Computed values

Q: What does DFT-HSE06 give for TiP-type zirconium monoarsenide (external pressure of 10 GPa)?
A: The DOS near E_F (about ±0.2 eV) is 0.218 states/eV per atom.

Q: What does DFT-r2SCAN give for Hf2B3C [#44]?
A: The DOS near E_F (about ±0.2 eV) is 0.273 states/eV per atom.